Within HSE06 + Boltzmann transport with a constant mean free path, NaBa2O (space group Cmme) (r2SCAN structure, axes a < c < b) (remark: not checked against measurements; without dispersion, so weakly bound layers or chains may lie too far apart) is found to have a three-axis average of the transverse orbital MR at a field-mean free path product of 100 T nm of 2.0 %, a three-axis average of the transverse orbital MR at a field-mean free path product of 1000 T nm of 49 %, an orbital LMR at B × MFP = 100 T nm (mean of three axes) of 0.85 % and an orbital LMR at B × MFP = 1000 T nm (mean of three axes) of 18 %.

Within transition-state theory on HSE06-D3(BJ)//r2SCAN+rVV10, the reaction O-H* + Ru(C6H6)(chd) → O-Ru(chd)(C6H6·H)* (Ru(C6H6)(chd) = (benzene)(1,3-cyclohexadiene)ruthenium) on OH-covered Cu₂O(100) (5.6 bridging OH per nm²), a model for native Cu oxide (surface cell area 1.43 nm², p = 10 Pa) (remark: r2SCAN+rVV10 missed its lab check on sticking probabilities; a lower path may exist; the product can fall back, so it assumes a further step that takes 1 s; with estimated vibrations) is found to have a log10(net TOF / s⁻¹) at 150 °C, without competing reactions of -19.6, a log10(net TOF / s⁻¹) at 250 °C, without competing reactions of -18.4, a log10(net TOF / s⁻¹) at 350 °C, without competing reactions of -17.6 and a log10(net TOF / s⁻¹) at 450 °C, without competing reactions of -17.0.

Within optB88-vdW//rev-vdW-DF2, Rh(211): cyclo[CCH(O)CHCHCHCH₂]* → cyclo[CCH(O)CHCHCHCH]* + H* (remark: not checked against measurements) is found to have a reaction energy with each species adsorbed separately of -0.24 eV.

One Ar atom captured by the Cu monovacancy in CuAl₂ (space group I4/mcm) (Ar with 11 Al and 3 Cu neighbors, one Al having left its site to become an antisite on the Cu sublattice) was studied in DFT (r2SCAN), where its closest Ar-Al contact equals 2.80 Å, its closest Ar-Cu contact equals 2.83 Å and its Ar–vacancy distance (vacancy on the nearest ideal Al site) equals 0.45 Å.

A C atom (bonded to 3 H and N; C-N 1.48 Å; one of 7 alike) of intact adsorbed Hf(NMe2)4 on a-Si₃N₄ with 4.3 NH₂/nm² and 4.3 NH/nm² (adsorption density 0.86 nm⁻²) was studied in HSE06 ΔSCF on r2SCAN+rVV10 geometries (remark: its lab check passed, but had no case like this; one small patch, and a learned potential made the glass; the surface is metastable, as it has a lower form; a bond of the surface opens), where its C 1s BE (vs. E_vac of the adsorbate-free surface, one-point calibration to experiment) equals 289.91 eV.

The reaction O-H* + HfCl4 → O-HfCl3* + HCl at a full inhibitor layer of bis(dimethylamino)dimethylsilane (bound by SiMe2(NMe2)2 + H* → SiC4H12N* + C2H7N; 1.7 per nm²) on a-HfO₂ (6.7 OH/nm²) (surface cell area 1.19 nm², p = 10 Pa) was studied in transition-state theory on ωB97M-V//r2SCAN+rVV10 (remark: not checked against measurements; one patch of a glass that a learned potential made; with estimated vibrations), where its Arrhenius activation energy for reaction from the adsorbed state (250 °C) equals 1.61 eV, its log10 of the forward rate constant from the adsorbed state (s⁻¹) at 250 °C equals -2.4 and its log10 of the reactive sticking probability at 250 °C equals 0.0.

rutile TiO2 with 1 Sn for Ti in 8 formula units ((110) film clamped to the lattice of SnO2, space group Cm, the ideal rutile cell's axes a ≤ b) was studied in DFT-PBEsol (remark: the same calculation in r2SCAN+rVV10 missed its lab check; the cell is polar, so this may be a frozen ferroelectric's response; r2SCAN+rVV10 missed a lab check of how strain shifts anatase's soft mode; undoped rutile TiO2 comes out much too soft), where its polar soft-mode frequency ωSM along a equals 24 cm⁻¹, its b-axis soft-mode frequency equals 24 cm⁻¹, its soft-mode frequency (E ∥ c) equals 125 cm⁻¹, its soft-mode fraction of the ionic dielectric constant along a equals 0.51, its soft-mode share of the b-axis lattice permittivity equals 0.51 and its soft-mode fraction of the ionic dielectric constant along c equals 0.43.

Within RPA@PBEsol//r2SCAN+rVV10, BCl₃/Cu(111), clean surface (molecular adsorption, coverage 1.14 nm⁻²) (remark: not checked against measurements) is found to have a binding energy to the surface (negative if bound) of -0.17 eV.